Computed values

formula; space group; functional; result
orthorhombic Cs₂PbTa₂O₇; Fmm2; HSE06 hybrid DFT; calculated band-gap energy 4.0 eV
orthorhombic Sc₂CoNi₂Si₅; Ibam; r2SCAN meta-GGA; "modulus of elasticity in shear 78 GPa; Young's modulus (Y) 201 GPa"
orthorhombic BiCrS₃; Pnma; r2SCAN meta-GGA; volume 21 Å³/atom
NaCaBi; Pnma; r2SCAN meta-GGA; formation enthalpy -0.8 eV atom⁻¹
hexagonal UCoGa; P6̄2m; DFT (PBE); volume 17 Å³/atom
orthorhombic LaScSe₃; Cmcm; r2SCAN meta-GGA; "mass density 5.51 g cm⁻³; E_coh 5.28 eV atom⁻¹"
rhombohedral CaCu₄P₂; R3̄m; r2SCAN+rVV10; "mass density 5.81 g cm⁻³; energy relative to competing phases 41 meV/atom; E_coh 4.17 eV atom⁻¹; density of states at the Fermi level 0.19 per eV per atom"
trigonal CsBi(SeO₄)₂; P3̄; r2SCAN meta-GGA; volume 19 Å³/atom
monoclinic Rb₂TaSbO₆; C2/m; r2SCAN meta-GGA; magnetic moment per atom 0.0 Bohr magnetons per atom
monoclinic LuTaO₄; P2₁; DFT (PBEsol); formation enthalpy -3.2 eV atom⁻¹
orthorhombic HoSnBi; Cmcm; r2SCAN+rVV10; "mass density 9.96 g cm⁻³; energy relative to competing phases 70 meV/atom; density of states at the Fermi level 0.37 per eV per atom"
FeIn2F4; I4/mmm; r2SCAN+U; formation enthalpy -2.0 eV atom⁻¹
orthorhombic ErIr₃Si₂; Imma; DFT (PBE); formation enthalpy -0.9 eV atom⁻¹
KCuFe2O4; P21; r2SCAN meta-GGA; magnetic moment per atom 0.0 Bohr magnetons per atom
cubic PrMgIrSn; F4̄3m; r2SCAN meta-GGA; formation enthalpy -0.5 eV atom⁻¹
orthorhombic Pt₂SeS₄; Cmcm; r2SCAN+rVV10; formation enthalpy -0.2 eV atom⁻¹